First-principles data

ordered MgSn0.5Si0.5P2 (I-4, No. 82), substitutional Ga on the Sn site (Ga_Sn), 1 in 8 by HSE06 hybrid DFT => computed widest gap near the Fermi level 2.231 eV, computed gap between filled and empty levels 0.000 eV
ordered Ba0.75Sr0.25O (Cmmm, No. 65), substitutional S on the O site (S_O) (next to 4 Ba and 2 Sr), 12.5% S by HSE06 hybrid DFT => computed widest gap near the Fermi level 3.422 eV, computed gap between filled and empty levels 3.422 eV
AgCN4H4 (P-1, No. 2), substitutional Hg on the Ag site (Hg_Ag), 1 in 4 by DFT-LDA => computed widest gap near the Fermi level 1.726 eV, computed gap between filled and empty levels 0.000 eV
ordered Mg0.25Cd0.75S (P-4m2, No. 115), substitutional Be on the Mg site (Be_Mg), 1 in 4 by CAM-B3LYP => computed widest gap near the Fermi level 5.268 eV, computed gap between filled and empty levels 5.268 eV
ilmenite NiTiO3 (R-3), P substituting for O, 1 in 24 by DD-r²SCANH (remark: not the ground state) => computed widest gap near the Fermi level 1.684 eV, computed gap between filled and empty levels 1.684 eV, net spin moment of the cell 15 μB, largest spin moment on one atom 1.730 μB
Be6Cd2Zn4Te11Br (P3m1, No. 156), far pair by HSE06 hybrid DFT (remark: doubtful) => computed widest gap near the Fermi level 1.430 eV
Ba3ZnN2O (P4/mmm, No. 123) by DFT-LDA => computed widest gap near the Fermi level 0.382 eV, computed gap between filled and empty levels 0.382 eV
In5P3S3 (Pm), Tl substituting for In (next to 1 P and 3 S), 1 in 15 by r2SCAN meta-GGA => computed widest gap near the Fermi level 1.006 eV, computed gap between filled and empty levels 1.006 eV